Calculated properties

formula & space group & method & E$_{vac}$ − E$_{F}$ [eV] \\
\hline
PtTe$_{8}$(11$\bar{2}$0) surface & R$\bar{3}$, rhombohedral & r2SCAN+rVV10 & 4.8 \\
TiTa$_{4}$N$_{5}$(10$\bar{1}$2) surface & P6$_{3}$/mmc, hexagonal & r2SCAN meta-GGA & 4.8 \\